Simulation summary

tetragonal SnSrAs2 (space group I4/mcm, No. 140)
functional: HSE06 hybrid DFT
calculated band gap: 0.39 eV

monoclinic Y2SrTe4 (space group P2/m, No. 10)
functional: r2SCAN+rVV10
formation energy: -1.77 eV/atom

tetragonal NiV (space group I4_1/amd, No. 141)
functional: r2SCAN meta-GGA
volume per atom: 12.0 Å³ per atom

cubic CdTb2S4 (space group Fd-3m, No. 227)
functional: r2SCAN meta-GGA
formation energy: -1.95 eV/atom

orthorhombic GaCo3Ta3SiAs (space group P2_12_12_1, No. 19), (120) face, non-spin-polarized
functional: r2SCAN meta-GGA
workfunction: 4.52 eV

RbGa3O5 (space group R-3c)
functional: r2SCAN meta-GGA
net spin moment: 0.00 Bohr magnetons per atom

Ba2TiSnO6 (space group Fm-3m), (211) surface
functional: r2SCAN meta-GGA
ionization energy: 6.03 eV

orthorhombic ReLa15O16Se4S8 (space group Pmm2, No. 25)
functional: r2SCAN meta-GGA
D_calc: 5.72 g/cm^3
E_compound − E_competing phases: 91 meV atom⁻¹
E_coh per atom: 6.27 eV/atom

monoclinic Sn5Ru8Ta3 (space group Cm, No. 8)
functional: r2SCAN meta-GGA
modulus of rigidity: 88 GPa
Young's modulus E: 229 GPa

Na6Bi2O (space group R-3)
functional: r2SCAN+rVV10
net spin moment: 0.00 Bohr magnetons per atom

orthorhombic ZnF2·H2O (space group Cmcm, No. 63)
functional: r2SCAN meta-GGA
modulus of rigidity: 30 GPa
Young's modulus E: 79 GPa

rhombohedral In14Cd9GeS32 (space group R3m, No. 160)
functional: r2SCAN meta-GGA
volume per atom: 23.1 Å³ per atom